DFT results

GGA-PBE run on InGaAl2P4 (P-42m), uniaxially strained by -2.4% along [001] finished: E_strained − E_unstrained = 2.980 meV atom⁻¹, tension-positive uniaxial stress = -1.733 GPa
SevenNet-0 (machine-learned potential) run on Hf4ZrW3C8 (Cm), +2.4% biaxial strain in the (001) plane, other dimensions held finished: E_strained − E_unstrained = 23.36 meV atom⁻¹, mean in-plane stress σ_∥ (positive = tensile) = 12.55 GPa
PET-OMat-S (machine-learned potential) run on antifluorite Na2O, biaxial ε_∥ = +2.4%, (110) plane finished: E_strained − E_unstrained = 4.492 meV atom⁻¹, mean in-plane stress σ_∥ (positive = tensile) = 1.955 GPa
PET-OMat-S (machine-learned potential) run on Mg14SnSb (Amm2), -2.4% equibiaxial strain in (001), other strain components zero finished: E_strained − E_unstrained = 8.010 meV atom⁻¹, mean in-plane stress σ_∥ (positive = tensile) = -2.476 GPa